Calculated properties

## cubic MgO (magnesium oxide) (Fm3̄m, cubic), Ga–Ga defect pair (Ga_Mg–Ga_Mg), charge -1, spin 1/2, about C2h symmetry, nucleus: Mg with 6 O at 2.01 to 2.12 Å, 4.24 Å from the atom with the most spin, mean of 4 alike
r²SCAN on HSE06 geometries results
remark: this charge is never the stable one
²⁵Mg nuclear quadrupole coupling constant: -4.47 MHz
net unpaired spin inside the atomic Voronoi polyhedron: 0.004 electrons